We ran HSE06 ΔSCF on r²SCAN+rVV10 geometries on a surface Y atom (bonded to 5 O and F, and to Cl of the adsorbate; 1.4 Å below the adsorbate-free surface's top heavy atom; one of 2 alike) beside reacted MoO2Cl2 (split into ClMoO2 (on O and Y) and Cl (on Y)) on fluorinated bixbyite Y2O3(111) slab with 3.1 bridge-site F atoms per nm² of surface (θ = 0.52 nm⁻²) (remark: its lab check passed, but had no case like this; other products may be lower; less sure for a transition metal in a compound) and found that its Y 3d5/2 core-level shift with respect to the substrate line is 0.68 eV.